1. Zr diffusion along the coincidence interface of Cu(111) with N-terminated WC-type TaN(0001), matched at 4:3 surface cells, rotated by 30°, TaN strained by -0.6% and -0.6%: GGA-PBEsol (remark: the same calculation in r2SCAN missed its lab check; an idealized interface) relative energy of substitutional Zr, referenced to the most stable Zr state there 0.00 eV, energy of the Zr–vacancy complex on Cu sites above the most stable Zr configuration there 0.03 eV